First-principles data

Within DD-r2SCANH, Sr2HfZrO6 (P4/m, tetragonal) is found to have an optical transition energy (median) of 11.27 eV.

MnPt4PdAs (P4/mmm, tetragonal) was studied in PBEsol+DMFT, where its highest long-lived on-site d-electron moment in the paramagnetic (PM) phase equals 4.103 Bohr magnetons and its highest instantaneous on-site magnetic moment of the d electrons equals 4.187 Bohr magnetons.